Computed values

## diamond cubic silicon, complex of Pt on a lattice site and an O interstitial, charge -1, spin 1/2, about Cs symmetry, nucleus: Si with 4 Si at 2.32 to 2.37 Å, 3.86 Å from the atom with the most spin, mean of 2 alike
r²SCAN on HSE06 geometries results
remark: sensitive to the k-mesh; the isotropic part lacks core polarization
isotropic ²⁹Si hyperfine coupling a: -28.3 MHz
axial ²⁹Si hyperfine coupling b (A∥ = a + 2b): -3.06 MHz